First-principles data

Compound & Symmetry & System & Functional & Remark & Result & experiment \\
\hline
ThZnSbN & P4/nmm & - & r²SCAN & - & density 8.49 g/cm^3; ΔE vs. competing phases -69 meV per atom; cohesive energy 4.87 eV/atom & - \\
Tl knocked out of GaAs at −0.2% strain & - & - & PBEsol & - & FP formation energy 4.82 eV; relaxation volume of the defect pair -3.95 Å^3 & - \\
Pd film deposited at 0.5 ML/s on the Rh(100) substrate held at 380 K & - & - & VASP (PBE) & - & terrace diffusion barrier Ed 0.694 eV; step-down diffusion barrier 0.729 eV; log₁₀(N_isl/cm⁻²) 12.92; exposed seed area fraction after 1 ML of deposition 25.2 %; atoms embedded in the seed layer by exchange 0.0 % & - \\
Tl knocked out of InP at −1.5% strain & - & - & VASP (LDA) & - & TDE 11.0 eV; threshold electron beam energy for displacement damage 634 keV; FP formation energy 4.79 eV; relaxation volume of the defect pair -14.1 Å^3 & - \\
TcO2 & P42/mnm & - & r²SCAN & - & formation energy from the elements -1.67 eV/atom & TcO2 (P21/c): formation enthalpy = -434.3 kJ/mol (298 K) \\
beta-ZrSi(111) surface & Cmcm, orthorhombic & - & RPBE & - & adsorption energy of atomic hydrogen at the GGA-RPBE level -0.15 eV; adsorption energy of atomic nitrogen at the GGA-RPBE level -0.93 eV; RPBE adsorption energy difference E_ads(H) − E_ads(N) 0.77 eV & - \\
Ta3ZrC4 & R-3m, rhombohedral & - & r²SCAN & - & V/N 11.5 Å^3/atom & - \\
RbPbBr3 & Pnma & - & DD-r2SCANH with spin-orbit coupling & - & DD-r²SCANH Eg(min. direct) − Eg(fundamental) 0.00 eV & - \\
20 µm thick 2H-C with a doping concentration of 2×10¹⁵ cm⁻³ & - & - & PBEsol & - & formation energy with respect to the binary compounds 22.8 meV per atom & - \\
cubic GaN, doped with 10^15 cm⁻³ Mg, grown at 950 °C with anion share 1 & - & - & our DFT code (r2SCAN) & - & acceptor ionization energy EA 0.127 eV & - \\
SnCdCs2O4 & I-4, tetragonal & - & r²SCAN & - & V/N 21.2 Å^3/atom & - \\
SiMe(C(C(F)(F)F)(C(F)(F)F)C(F)(F)F)Cl2, 300 °C & - & - & B3LYP-D3(BJ) energies with OrbMol vibrations in transition-state theory and a hole-coating simulation & - & log₁₀ of the slower surface's fractional coverage θ_slow -4.54 & - \\
Yb2Pd2Cd & P4/mbm & (110) surface & r²SCAN & - & E_surf 1.14 J/m2 & - \\
GaCr3B4 & Pmmm, orthorhombic & - & r²SCAN & the magnetic order is undecided & highest magnetic moment on any atom 1.60 μ_B; magnetization 0.00 T; magnitude of the spin polarisation P at the Fermi energy 0.0 %; ferromagnetic stabilization energy relative to the lowest competing magnetic order -3 meV per magnetic atom & - \\
AuRh2Nd2Si3(001) surface & Amm2, orthorhombic & - & RPBE & - & adsorption energy of atomic oxygen at the GGA-RPBE level -0.97 eV & - \\
BeLi2H4 & Fd-3m, cubic & - & r2SCAN+rVV10 & - & magnetic moment per atom 0.00 μ_B/atom & - \\
CuLaBaO4 & I4mm, tetragonal & - & r²SCAN & - & magnetic moment per atom 0.00 μ_B/atom & - \\
cation-initiated Al3GaP2As2 on Ga4PAs3 under +0% strain & - & - & PBEsol & - & magnitude of the barrier strain 0.680 % & - \\
orthorhombic HgO & - & - & r²SCAN & - & density 10.74 g/cm^3; cohesive energy 2.05 eV/atom & density = 11.21 g/cm³ (montroydite, 298 K, X-ray density), cohesive energy = 401.32 kJ/mol (enthalpy of atomisation at 298.15 K) \\
ZnIr2Zr(110) surface & Fm-3m, cubic & - & r²SCAN & - & WF 4.46 eV & - \\
Bi2PbO6 & P-31m, trigonal & - & r²SCAN & - & magnetic moment per atom 0.00 μ_B/atom & - \\
MgPt2Au & P4/nmm & - & r²SCAN & - & V/N 15.9 Å^3/atom & - \\
alpha-quartz-type GaAsO4 & - & - & r2SCAN+rVV10 & - & effective mass of electrons 0.42 m_e & - \\
CdTe with a ZnTe content of 50% and sodium doping of 10^17.25 cm⁻³, for a growth temperature of 620 °C and an anion share of 1 & - & - & our DFT code (r2SCAN) & in holes, at the solubility limit & log10 doping limit (cm⁻³) 18.60 & - \\